Calculated properties

Formula & System & Theory & ∠(O–Ti–O)_max [degrees] \\
\hline
gaseous Ti(NHMe)(OMe)3⁻ & doublet, anion of: trimethoxo(methylamido)titanium & ωB97X-D3(BJ) & 116 \\